As1 Cl1 Ga2 [Pmn2_1], (100) facet, 4.0 Å film / DFT (r2SCAN) / ionization potential 5.46 eV
BAlN2, (11-20) film, about 9 Å thick (on the ordered crystal's own axes), with Sb for the outermost Al / DFT-LDA / ionization potential 5.15 eV
Al3 As1 Bi3 In1 [Cm], (010) facet, 8.9 Å film / DFT-LDA / ionization potential 4.78 eV
2H-SnS2, two-dimensional crystal, 2 layers / PBE+D3(BJ) / ionization potential 6.73 eV [lab value: SnS2 (P-3m1): ionisation energy 6.44 eV (single crystal, 300 K, slight surface contamination, possible band bending, XPS)]
zinc-blende GaSb [F-43m], (110) surface, 4.3 Å film / DFT (PBE) / ionization potential 4.72 eV [lab value: ionisation energy 4.76 eV (single crystal, (110) face, photoelectric threshold)]
Cl2 I1 P3 Zn6, two-dimensional crystal / HSE06@PBE (remark: doubtful) / ionization potential 4.52 eV
Hf1 O4 V1 [Cmmm], (010) facet, 6.6 Å film / HSEsol (remark: doubtful: this k-mesh is coarse for a metal) / ionization potential 6.47 eV
CuPt-ordered GaAlAs2, (11-20) facet, 8.0 Å film / DFT (PBEsol) / ionization potential 5.21 eV
Br1 Cl1 Cr2 O2, two-dimensional crystal / DFT (r2SCAN) / ionization potential 6.24 eV
CuPt-ordered In2SbAs [R3m], (11-20) facet, 4.4 Å film / DFT-LDA / ionization potential 5.14 eV
hexagonal diamond (C), (10-11) facet, 6.8 Å film, hydrogen-capped / WC / ionization potential 3.52 eV
Hf1 O4 Ti1 [I-4m2], (100) facet, 7.8 Å film / DFT-LDA / ionization potential 7.21 eV
Ge2 S1 Se1, V_Se⁰ in a sheet, 32-atom cell / PBE0@PBE / ionization potential 5.03 eV
BiSbSeTe2 [R3m], sheet, 2 layers / PBE+D3(BJ) (remark: doubtful) / ionization potential 4.86 eV
HgZn4Se3Te2 [R3m], (11-20) surface, 4.2 Å film / DFT (r2SCAN) / ionization potential 5.78 eV
Ge1 Sb2 Se2 Te2, two-dimensional crystal / DFT (r2SCAN) (remark: doubtful) / ionization potential 4.75 eV